Calculated properties

Within PET-OMAD-S (machine-learned potential), Pt5S4 (P21/c, No. 14) is found to have a K_0 of 165 GPa.
Ti2C (R-3m, No. 166) ((10-10) plane strained biaxially by -0.5%) was studied in MACE-MPA-0 (machine-learned potential), where its E_strained − E_unstrained equals 0.590 meV/atom and its average in-plane stress (tensile positive) equals -1.436 GPa.
Within PET-OMat-S (machine-learned potential), SiGe5P8 (Pm) is found to have a ΔH_f of 0.2 eV/atom.
ordered Sn0.5Ge0.5O2 (Cmmm, No. 65) (under uniaxial strain of -1.5% in the [010] direction) was studied in rigid-ion Morse (force field), where its volume equals 11 Å3/atom.
K2NaYF6 double perovskite was studied in PET-MAD-S 1.6+D3(BJ) (machine-learned potential), where its volume equals 16 Å3/atom.
ordered Sn0.625Ge0.375 (P-43m, No. 215) ((001) plane strained biaxially by +2.4%) was studied in PBEsol, where its mass per unit volume equals 5.460 g/cm3, its mean distance to the closest neighbouring atom equals 2.703 angstrom, its shortest bond length from Sn to its first coordination sphere equals 2.688 angstrom, its longest Sn bond length in the first coordination shell equals 2.801 angstrom and its strain along the (001) plane normal equals -2.321 %.
Within PBEsol, Ta5Ti2C6Si (R3m, No. 160) is found to have a ΔH_f of -0.7 eV/atom.
Within r²SCAN+D3(BJ), GeC (Imm2) is found to have a ΔH_f of 0.8 eV/atom.
L12 NbRu3 (external pressure of 7.5 GPa) was studied in PBEsol (remark: without LO-TO splitting), where its highest Γ-point phonon frequency equals 225 cm⁻¹.
Within AM05, ordered Si0.5Ge0.5 (P63/mmc, No. 194) is found to have a D(E) averaged from about 0.2 eV below to about 0.2 eV above E_F of 0.360 states/eV per atom.
Within PBE, YLuTa2O8 (C2, No. 5) is found to have a volume of 12 Å3/atom.
SnHfSiO6 (P1, No. 1) was studied in PBEsol, where its volume equals 16 Å3/atom.